Computed values

Within LDA, Ba6Bi2SbBr3 [C2/m] (remark: doubtful: it includes the strain energy of another functional's geometry) is found to have a mixing energy relative to Ba2SbBr and Ba2BiBr in the R-3m structure of 0.343 meV per atom.